Calculated properties

Compound  Functional  Remark  Segregation energy relative to the same defect in bulk TaN (negative = favourable) [eV]
diffusion of the pair of substitutional C and a vacancy on N sites along the (10-12) twin boundary in WC-type TaN  DFT (PBEsol)  not checked against measurements  -1.58